Computed values

Crystal & Space group & Case & Functional & Remark & Result \\
\hline
tetragonal Pt$_{2}$CuAl intermetallic & P4/mmm & Cu-site In, site fraction 1/8 & rev-vdW-DF2 & - & density of states within about 0.4 eV of the Fermi level 0.218 states/eV per atom \\
orthorhombic TaTi$_{15}$Ru$_{12}$Cu$_{4}$ intermetallic & Fmmm & - & r²SCAN+SOC & - & density of states within about 0.4 eV of the Fermi level 0.546 states/eV per atom \\
Pt2CuGa & P4/mmm & - & LDA & - & density of states within about 0.4 eV of the Fermi level 0.230 states/eV per atom \\
monoclinic TaSn$_{3}$S$_{4}$Se$_{4}$ & P2/m & Se-site Br (next to 3 Sn), site fraction 1/8 & HSE06+D3(BJ) & - & density of states within about 0.4 eV of the Fermi level 0.211 states/eV per atom \\
NbSn2S6 & - & neutral Sn vacancy in a sheet, 36-atom cell & GGA-PBEsol & - & density of states within about 0.4 eV of the Fermi level 0.486 states/eV per atom \\
Nb2Cr3Si & P63/mmc & Ta substituting for Nb, 25% Ta & r²SCAN & - & density of states within about 0.4 eV of the Fermi level 0.497 states/eV per atom \\
monoclinic Hf$_{3}$Ta$_{4}$C$_{7}$ (hafnium tantalum carbide) & C2/m & - & TM & - & density of states within about 0.4 eV of the Fermi level 0.240 states/eV per atom \\
rhombohedral GeSi$_{15}$ & R3 & neutral Si-site vacancy (site 6 of 7), 32-atom simulation cell & LAK & - & density of states within about 0.4 eV of the Fermi level 0.161 states/eV per atom \\
CaMg2La & Fm-3m & - & AM05 & - & density of states within about 0.4 eV of the Fermi level 0.943 states/eV per atom \\
trigonal TiSi$_{2}$ (titanium disilicide) & P3$_{2}$12 & - & MVS & - & density of states within about 0.4 eV of the Fermi level 0.365 states/eV per atom \\
hexagonal Hf$_{2}$Fe$_{12}$P$_{7}$ (hafnium iron phosphide) & P$\bar{6}$ & Hf-site Zr (18-fold site), site fraction 1/4 & BEEF-vdW & - & density of states within about 0.4 eV of the Fermi level 0.778 states/eV per atom; spin polarisation near the Fermi level 7.98 %; net spin moment of the cell 1.874 μB; largest spin moment on one atom 0.917 μB \\
anti-CdI2-type tantalum hemicarbide & - & C-site S, site fraction 1/9 & rev-vdW-DF2 & - & density of states within about 0.4 eV of the Fermi level 0.341 states/eV per atom \\
tetragonal Sr$_{4}$In$_{2}$Au$_{6}$SnGe$_{7}$ & I$\bar{4}$2m & - & GGA-PBEsol & - & density of states within about 0.4 eV of the Fermi level 0.291 states/eV per atom; energy of mixing from Sr2InAu3Sn4 and Sr2InAu3Ge4 in the P-4m2 structure 1.235 meV/atom \\
hexagonal HfZr$_{2}$N$_{3}$ (hafnium zirconium nitride) & P$\bar{6}$m2 & neutral Zr-site vacancy (site 3 of 3), 48-atom simulation cell & GGA-PBEsol & - & density of states within about 0.4 eV of the Fermi level 0.259 states/eV per atom \\
trigonal Ca$_{9}$In$_{3}$O$_{2}$ (calcium indium oxide) & P$\bar{3}$m1 & - & GGA-PBEsol & - & density of states within about 0.4 eV of the Fermi level 0.698 states/eV per atom \\
Ag3ZnAl6 & P-3m1 & neutral Al-on-Ag antisite (site 2 of 2), 40-atom cell & r²SCAN+rVV10 & - & density of states within about 0.4 eV of the Fermi level 0.308 states/eV per atom \\
rhombohedral LaPd$_{2}$Ga intermetallic & R$\bar{3}$m & Ga-site In, site fraction 1/8 & HSE12 & - & density of states within about 0.4 eV of the Fermi level 0.403 states/eV per atom \\
tetragonal ZrCuGeAs & P4/nmm & Cu-site Zn, site fraction 1/8 & GGA-PBEsol & - & density of states within about 0.4 eV of the Fermi level 0.259 states/eV per atom \\
orthorhombic Au$_{4}$InSn$_{2}$ intermetallic & Pbam & - & r²SCAN+D3(BJ) & doubtful & density of states within about 0.4 eV of the Fermi level 0.291 states/eV per atom \\
monoclinic Pd$_{6}$AuSb$_{2}$ (palladium gold antimonide) & C2/m & - & GGA-PBEsol & - & density of states within about 0.4 eV of the Fermi level 0.480 states/eV per atom \\
rhombohedral BaAu$_{3}$Si (barium gold silicide) & R3 & neutral Si-site vacancy, 35-atom simulation cell & HSE & - & density of states within about 0.4 eV of the Fermi level 0.262 states/eV per atom \\
TiIrP & Pnma & neutral Ti-on-Ir antisite, 24-atom cell & PBEsol+U & - & density of states within about 0.4 eV of the Fermi level 0.486 states/eV per atom \\
tetragonal Sr$_{2}$Zn$_{3}$Ga$_{5}$ intermetallic & P$\bar{4}$m2 & neutral Ga-site vacancy (site 4 of 4), 30-atom simulation cell & GGA-PBEsol & - & density of states within about 0.4 eV of the Fermi level 0.358 states/eV per atom \\
rhombohedral Mg$_{3}$Rh$_{3}$Ge (magnesium rhodium germanide) & R$\bar{3}$m & neutral Ge-site vacancy, 28-atom simulation cell & OFR2 & - & density of states within about 0.4 eV of the Fermi level 0.304 states/eV per atom \\
trigonal YScPt intermetallic & P31m & - & HSE & - & density of states within about 0.4 eV of the Fermi level 0.749 states/eV per atom \\
orthorhombic Sr$_{5}$Bi$_{3}$O (strontium bismuth oxide) & Fmmm & Bi-site Sn (9-fold site), site fraction 1/12 & HSEsol & doubtful: the cells may differ in a second way, such as a distortion that only some of them made, so their differences needn't come from the stated change & density of states within about 0.4 eV of the Fermi level 0.129 states/eV per atom \\
BaRhPt2Ga4 & R-3m & neutral Ga vacancy (13-fold site), 32-atom cell & HSE & - & density of states within about 0.4 eV of the Fermi level 0.336 states/eV per atom \\
orthorhombic TaW$_{3}$Se$_{8}$ (tantalum tungsten selenide) & Pmm2 & - & rev-vdW-DF2 & - & density of states within about 0.4 eV of the Fermi level 0.318 states/eV per atom \\
tetragonal MgPt$_{2}$Ga intermetallic & I4/mmm & - & rMS-RPBEl & - & density of states within about 0.4 eV of the Fermi level 0.242 states/eV per atom \\
Hf4C3Sb & P63/mmc & neutral H interstitial, 48-atom cell & GGA-PBEsol & doubtful & density of states within about 0.4 eV of the Fermi level 0.322 states/eV per atom \\
orthorhombic ScNiSi$_{3}$ (scandium nickel silicide) & Cmmm & neutral Si-site vacancy (site 3 of 3), 50-atom simulation cell & HSE & - & density of states within about 0.4 eV of the Fermi level 0.232 states/eV per atom \\
BaPdP & P213 & S substituting for P, 1 in 16 & HSE & - & density of states within about 0.4 eV of the Fermi level 0.335 states/eV per atom \\